HfZnO3 [R3c, No. 161] by r2SCAN -> minimum optical phonon frequency ω_min at the Γ point (imaginary modes negative) 80.46 cm⁻¹, one-third of the trace of the high-frequency dielectric tensor 4.383, orientationally averaged refractive index in the long-wavelength limit 2.094, optical birefringence (extraordinary minus ordinary) -0.031
tetragonal yttrium orthoniobate [I4_1/a, No. 88] by r2SCAN -> minimum optical phonon frequency ω_min at the Γ point (imaginary modes negative) 109.7 cm⁻¹, one-third of the trace of the high-frequency dielectric tensor 4.421, orientationally averaged refractive index in the long-wavelength limit 2.103, optical birefringence (extraordinary minus ordinary) -0.065
Ta3Mo [Cmcm] by r2SCAN -> electron-phonon resistivity at 300 K 16.7 μΩ·cm
Al2GaYN4 [Pmm2, No. 25], +3.6% uniaxial deformation along [010] by optPBE-vdW -> volume per atom 12.7 A^3/atom
PtHf [P4/nmm, No. 129] by r2SCAN -> D(E) averaged from about 0.2 eV below to about 0.2 eV above EF 0.702 states/eV per atom, mean magnitude of the group velocity on the Fermi surface 4.218 10⁵ m/s
InScZnLi2Se4S [Cm, No. 8] by r2SCAN -> one-third of the trace of the high-frequency dielectric tensor 5.254, orientationally averaged refractive index in the long-wavelength limit 2.292
InScS2 [R3m, No. 160], -1.2% (0001) biaxial strain by HSE06 -> strain perpendicular to the (0001) plane 0.518 %
CdKAs [P4/nmm, No. 129] by LAK -> calculated direct band gap 0.810 eV
ordered LiInS0.5Te1.5 [C2, No. 5] by DD-r²SCANH -> calculated bandgap energy 2.68 eV
YTi2Al4 [I4/mmm] by mBEEF -> E_form -0.47 eV/atom
ordered Ge0.125Si0.875 [P-4m2, No. 115], +4.5% (001) biaxial strain by r2SCAN -> strain perpendicular to the (001) plane -3.539 %
TaSnSSe3 [P3m1] by HSE06+D3(BJ) -> D(E) averaged from about 0.2 eV below to about 0.2 eV above EF 0.285 states/eV per atom, VRH shear modulus G 30.73 GPa, Hill-averaged Young's modulus 76.16 GPa, elastic stiffness coefficient c11 143.6 GPa, elastic stiffness coefficient c12 38.83 GPa, elastic stiffness coefficient c13 16.24 GPa
GaCuPdIr [F-43m, No. 216] by optB88-vdW -> calculated bandgap energy 0.00 eV
PtLa2Ge3 [Imm2, No. 44] by r2SCAN -> D(E) averaged from about 0.2 eV below to about 0.2 eV above EF 0.424 states/eV per atom
Sn2PbSiO8 [C2/m], on the lattice of Sn2GeSiO8 by HSE12s -> calculated direct band gap 3.510 eV
KCl2 [I4/mmm, No. 139] by PBEsol -> total (electronic + ionic) dielectric constant 9.3